{"compound": "splitting of an adsorbed CHCCHC molecule into 2 CHC adspecies on Ir(211)", "method": "harmonic transition-state theory on RPBE//rev-vdW-DF2", "log10 of the forward rate constant in s⁻¹ at 200 °C": -0.1, "log10 of the forward rate constant in s⁻¹ at 300 °C": 2.3, "log10 of the forward rate constant in s⁻¹ at 400 °C": 4.1, "log10(k_rev/s⁻¹) at 300 °C, per site at unit coverages": -6.7}